First-principles data

Crystal  Symmetry  Method  Weight fraction released as H2 in the first step [%]
InBH4  #63  DFT (r2SCAN)  2.33
Li10Rh2H7  #164  DFT (r2SCAN)  2.50
sodium gallium hydride  #14  DFT (r2SCAN)  2.08
LaYH4  P4/nmm  DFT (r2SCAN)  0.87
LiFeAlH6  #149  DFT (r2SCAN)  4.73
SrCa2RuH8  #164  DFT (r2SCAN)  0.73
LiAlH4  P2/c  DFT (r2SCAN)  5.31
Sc5PdH4  #123  DFT (r2SCAN)  1.20